gas-phase reaction between HfCl4 and CH3 yielding HfCl3 and CH3Cl by abstraction; PW6B95-D3(BJ)//ωB97X-D3(BJ) (remark: the same calculation in ωB97M-V missed its lab check on activation energies; the saddle lies below the separated products; strong spin-orbit coupling is left out); 298 K activation enthalpy for the doublet channel measured from the separated-reactant asymptote 107.0 kJ mol⁻¹
amorphous Ta2O5 film surface with an areal OH density of 4.7/nm², reaction C2H5O* → C2H4 + O* + H* at a full inhibitor layer of ethanol (bound by EtOH + OH* → C2H5O* + H2O; 4.7 per nm²), 1.27 nm² cell; transition-state theory on ωB97M-V//r2SCAN+rVV10 (remark: r2SCAN+rVV10 missed its lab check on layers' densities and losses; one patch of a glass that a learned potential made; the slab has a lower form); Arrhenius Ea of the forward reaction at 250 °C 2.19 eV; log10(kf/s⁻¹) at 250 °C -8.4; log10(k_−1/s⁻¹) for the reverse step at 250 °C 3.3; Ea for desorption of the gaseous product (Arrhenius, 250 °C) 0.26 eV; log10 of the desorption rate constant of the gaseous product in s⁻¹ at 250 °C 12.3
gas-phase reaction Ti(NMe2)3(NEt2) → Ti(NMe2)3 + NEt2; PBE0-D3(BJ) (remark: not checked against measurements); reaction enthalpy for bond cleavage at 298 K 311.5 kJ mol⁻¹; ΔS(298 K, 1 bar) for the reaction 188 J/(mol K)
Si(100)-(2×1), with one H on each dimer atom versus amorphous SiO2 with 4.1 OH per nm², initial uptake of (tert-butyl)phosphine with no inhibitor, precursor at 10 Pa; transition-state theory on rev-vdW-DF2//r2SCAN+rVV10 (no better than guessing on published processes) (remark: this method missed its lab check on sticking probabilities; first steps on ideal surfaces, not a film's selectivity; one patch of a glass that a learned potential made; the limits are for a further step that takes 1 s or no time; the slab has a lower form; this approach missed its lab check on selectivity; uptake on SiO2 may be too low); log10(uptake rate on H-terminated Si / uptake rate on SiO2) at 400 °C (lower bound) 4.0; log10(uptake rate on H-terminated Si / uptake rate on SiO2) at 500 °C (lower bound) 2.5; log10(uptake rate on H-terminated Si / uptake rate on SiO2) at 600 °C (lower bound) 2.3; upper-bound log10 relative uptake rate on H-passivated Si with respect to SiO2 at 400 °C 9.4; upper-bound log10 relative uptake rate on H-passivated Si with respect to SiO2 at 500 °C 8.4; upper-bound log10 relative uptake rate on H-passivated Si with respect to SiO2 at 600 °C 7.5
first intermediate in the aqueous cleavage of the Si-O bond of SiF3-OGe(OH)3 (a cluster model of SiGe's oxide) by HF, 3 further explicit waters, etchant at 1 mol/L, associative path; at this point: adduct; ωB97M-V/SMD//B3LYP-D4; Wiberg index of the scissile Si–O bond to the leaving group 0.69; IAO-derived charge of the silicon center 2.05 e; IAO partial charge of the leaving oxygen atom -0.98 e
IrF6 + Al(CH3)3 → Ir(CH3)F5 + Al(CH3)2F ligand-exchange transition state in the gas phase, quartet path, step 2 of 2; ωB97X-D3(BJ); Al-F bond distance (bond that forms during the reaction) 1.77 Å; Al-F Mayer bond order (bond formed by the reaction) 0.68
a-Si3N4 with an areal density of 4.3 per nm² for NH2 and 4.3 per nm² for NH, reaction N-H* + Ru(EtCp)2 → N-Ru(EtCp)* + EtCpH (Ru(EtCp)2 = bis(ethylcyclopentadienyl)ruthenium) at a full inhibitor layer of CF3COOH (bound by CF3COOH + NH2* → C2O2F3* + NH3; 3.4 per nm²), less one molecule per cell,, 1.16 nm² cell, gas at 10 Pa; transition-state theory on r2SCAN+rVV10 (remark: not checked against measurements; its edge-sharing tetrahedra may be unusually reactive; one patch of a glass that a learned potential made; the slab has a lower form; with estimated vibrations); activation energy of the reaction from the adsorbed state, from the local Arrhenius slope at 250 °C 2.87 eV; log10 of the pre-exponential factor for the reaction from the adsorbed state in s⁻¹ at 250 °C 12.9; lg(k/s⁻¹) for the reaction starting from the adsorbed state, 250 °C -14.7; log10(k_−1/s⁻¹) for the reverse step at 250 °C 7.7; Ea for desorption of the gaseous product (Arrhenius, 250 °C) 0.93 eV; log10(ν_des / s⁻¹) of the gaseous product at 250 °C 18.4
amorphous InGaZnO4 (cooled at 270 K/ps), O atom (bonded to 2 Ga and 1 Zn at 1.84 to 1.95 Å), defect-free, quenched sample 1; r2SCAN with semicore states (remark: such values missed their lab check; a learned potential made the glass); ¹⁷O QCC (C_Q) 4.20 MHz
silicon-rich hydrogenated amorphous silicon nitride (SiN:H) with 13% H (modelled as Si52N56H16), reaction Si-N + HF → Si-F + H-N of one molecule with one Si-N bond, at one 1.71 Å bond picked as typical, with the attacked Si bonded to 1 H and 3 N, and the leaving N to 3 Si at angles of 115° and 118° to the bond; transition-state theory on r2SCAN+rVV10 (remark: not checked against measurements; the glass is a bond-switching model; rough, as the saddle's unstable mode wasn't resolved; the attacked bond doesn't fully break; no tunnelling or back reaction); log₁₀ A (pre-exponential factor A in s⁻¹, with zero-point correction, 25 °C) 12.0; log10 of the rate constant in s⁻¹ from the pre-reaction complex at 400 °C 4.4; reaction rate per bond at 400 °C in equilibrium with a gas reservoir at 1 bar (log10 of the value in s⁻¹) -2.6; log₁₀ A (pre-exponential factor A in s⁻¹, with zero-point correction, 400 °C) 12.2; log10 of the rate constant in s⁻¹ from the pre-reaction complex at 900 °C 7.8; reaction rate per bond at 900 °C in equilibrium with a gas reservoir at 1 bar (log10 of the value in s⁻¹) 0.7
near-interface dangling-bond defect on a Si atom bonded to three C atoms, in SiO2 on the polar (0001)/(000-1) surfaces of 4H-SiC, 0.8 Å into the 4H-SiC from interface 1, the Si face, (0001), of 4H-SiC against SiO2, total charge 0, reaction: Si-Cl + H2O → Si-OH + HCl; r2SCAN + transition-state theory with a kT/h prefactor (remark: one path at one site in one model; an end point may not be fully relaxed; not checked against measurements); log10 of the ZPE-corrected forward rate constant in s⁻¹ at 125 °C -6.3; log10 of the ZPE-corrected forward rate constant in s⁻¹ at 400 °C 1.8
Br/Al(110) with 17.8 Br atoms nm⁻² adsorbed on the originally clean surface, 0.90 nm² cell; r2SCAN+rVV10 (remark: a rebuilt layer, which a real surface needn't reach); average Bader charge of added Br bonded to 2 Al, at least one of which lies more than 0.6 Å above it -0.83 e; ⟨d(Br–Al)⟩ for added Br with 2-fold Al coordination and at least one bonded Al more than 0.6 Å above it 2.536 Å
alpha-quartz SiO2 [No. 154], Sn dopant on a Si site paired with a Mg dopant on a Si site, net spin 1 μB at charge +1 and 0 μB at charge 0; DD-r2SCAN (remark: it has rearranged away from the named sites; the same atoms are lower as another defect); mass-weighted displacement ΔQ between charge states +1 and 0 4.52 amu^½ Å; peak atomic displacement for the +1/0 charge-state pair 0.55 Å
bond cleavage in gaseous SeBr4⁻ yielding SeBr3⁻ and a neutral Br atom; ωB97M-V//ωB97X-D3(BJ) (remark: not checked against measurements); dissociation energy (T = 0 K) 0.88 eV
TiN(001)/a-HfO2/TiN(001) stack with 5.2 extra O atoms per nm², Hf atom (bonded to 6 O at 1.99 to 2.24 Å and 1 Cl at 2.90 Å; bonded to the added Cl; 3.0 Å into the amorphous HfO2 from the electrode's outer plane) at Cl on N's site (in the electrode's outer plane) in a stack; r2SCAN ΔSCF (remark: atoms' shifts narrowly missed their lab check; one small model of the interface; the stack has a lower, rebuilt form; includes a wider rearrangement of the stack; atoms move off their sites; the frozen core made Hf's shifts 21% too large in test molecules); Hf 4f core-level shift relative to the same atom in the defect-free structure 0.06 eV
gaseous SnMe3(OCH2CF3), name: trimethyl(2,2,2-trifluoroethoxo)tin; ωB97M-V//ωB97X-D3(BJ) (remark: not checked against measurements; the ion is at best metastable; a dipole-bound anion wouldn't show in this basis); adiabatic electron affinity Eea -0.01 eV
the reaction Mo(NH3)Cl* → MoCl* + NH3* on Mo/N-terminated β-Mo2N(001); optB88-vdW//rev-vdW-DF2 (remark: the same calculation in rev-vdW-DF2 missed its lab check); intrinsic activation energy of the surface step, from the adsorbed reactant 0.85 eV